Q: What does PBEsol ΔSCF on r2SCAN+rVV10 geometries give for an N atom (in C4H13N2O3Si; bonded to 2 C and Si; accepting an H bond from O) of the adsorbed product of the step O-SiH(NMe2)2* + O3 → O-Si(NMe2)2(OOOH)* (earlier: SiH(NMe2)3 binds at O-H and loses NMe2 as HNMe2) on low-cristobalite SiO₂ (101) facet terminated by single silanols at 4.9/nm² (adsorbate coverage of 0.61 per nm²) (remark: its lab check passed, but had no case like this; the product may have lower forms)?
A: The BE(N 1s) relative to E_vac of the surface prior to adsorption (single-line experimental calibration) is 404.75 eV.

Task: estimate the HSE06 ΔSCF on r2SCAN+rVV10 geometries result for an N atom (in C12H33HfN4; bonded to 2 C and Hf; one of 3 alike) of reacted Hf(NEtMe)4 (turned into C12H33HfN4 (with H from the slab, on O)) on am-HfO₂ with a surface OH concentration of 6.7 per nm² (adsorbate coverage of 0.42 per nm²) (remark: its lab check passed, but had no case like this; one small patch, and a learned potential made the glass; other products may be lower).
Answer: BE(N 1s) relative to E_vac of the surface prior to adsorption (single-line experimental calibration) 401.58 eV